Calculated properties

Ca2BeF6 (space group C2/c), anion: F
functional: r2SCAN+rVV10
energy of hydrolysis to HF: 0.43 eV per H₂O

rhombohedral PbRbF$_3$ (space group R3c, No. 161), anion: F
functional: r2SCAN
energy of hydrolysis to HF: 0.89 eV per H₂O